Within DFT (PBEsol), tetragonal ordered Hf0.5Zr0.5O2 (I-4m2) is found to have a C44 of 21.49 GPa.

Within DFT (PBEsol), a Bi dopant on a Si site (Bi_Si) in trigonal C2SiTa (P3m1) (1 in 9) is found to have an electronic density of states near the Fermi level (within about 0.4 eV) of 0.343 states/eV per atom.

Within MACE-MPA-0 (machine-learned potential), tetragonal BiP2SnSr2 (P4mm) (remark: without LO-TO splitting) is found to have a highest-frequency Γ mode without LO–TO splitting of 318 cm^-1.

Within DFT (r2SCAN), the (10-10) surface of PdNiSi (P-62m) (15.9 Å film) is found to have a calculated bandgap energy of 0.00 eV.

Within HSE06@PBE, tetragonal Bi2Cl5F (I4/mmm) is found to have a calculated bandgap energy of 1.92 eV.

Within PBEsol+D3(BJ), a sheet of SnSSe (P21/m) (1 layer) is found to have a CBM depth below vacuum of 5.13 eV.

A 2D form of rhombohedral Bi2Se3 (R-3m) (3 layers) was studied in MACE-MPA-0+D3(BJ) (machine-learned potential), where its cleavage energy Ecl equals 0.37 J/m2.

A 2D form of S2Te4W3 was studied in DFT (PBEsol) (remark: doubtful: the cell and its end members may not have kept one structure), where its alloy formation energy referenced to the corresponding WTe2 and WS2 sheets equals 11.10 meV/atom.

Within rev-vdW-DF2, a neutral vacancy on the Pt sublattice (V_Pt) in B19 PtTi (Pmma) (32-atom cell, Ti-rich) (remark: doubtful: it includes the strain energy of another functional's geometry) is found to have a defect formation energy of 1.36 eV.

A neutral Ge-on-Ti antisite defect (Ge_Ti) in monoclinic ordered TiSi0.5Ge0.5 (P2/m) (under +1.5% of biaxial strain in the (001) plane (on the ordered crystal's own axes), 24-atom cell) was studied in DFT (PBE), where its electronic density of states near the Fermi level (within about 0.4 eV) equals 0.612 states/eV per atom.

The (010) surface plane of monoclinic ordered GeS0.2Se0.4Te0.4 (Cm) (4.0 Å film) was studied in DFT (PBEsol), where its mean NN distance equals 2.586 angstrom, its separation of the film's two opposite outermost atomic planes equals 3.032 angstrom and its minimum nearest-neighbour distance equals 2.419 angstrom.

rhombohedral ordered Hf0.5Zr0.5Mo0.5W1.5 (R3m) was studied in SevenNet-0 (machine-learned potential), where its Hill-averaged shear modulus GH equals 44.49 GPa, its aggregate Young's modulus Y (VRH) equals 124.7 GPa, its maximum phonon frequency at Γ (simulation cell) equals 184.2 cm^-1, its enthalpy of mixing ΔH_mix from the F-43m end members HfZrW4 and HfZrMo4 equals -3.944 meV/atom, its ν_VRH equals 0.402 and its vL (polycrystal) equals 4.455 km/s.